Computed values

Compound & Symmetry & System & Functional & Remark & Result \\
\hline
rutile SnO$_{2}$ & P4$_{2}$/mnm & Sb diffusing interstitially, q = +5 & HSE06 & In r2SCAN a form with the displaced host atom further from the guest, or the host further rearranged, lies up to 0.4 eV below the lowest compact form & migration barrier height along [0 0 1] 1.71 eV \\
ZnAlSbTe & R3m & - & r2SCAN+rVV10 & - & distance between the nearest zinc and antimony atoms 2.60 Å; distance between the nearest aluminum and antimony atoms 2.64 Å; distance between the nearest aluminum and tellurium atoms 2.66 Å \\